{"compound": "TiW3Al2C2", "space_group": "P-3m1, No. 164", "system": "P-3m1 ordering, 17% unlike pairs", "method": "DFT (PBE)", "remark": "doubtful: it includes the strain energy of another functional's geometry", "energy relative to the P3m1 order [meV/atom]": 0.340}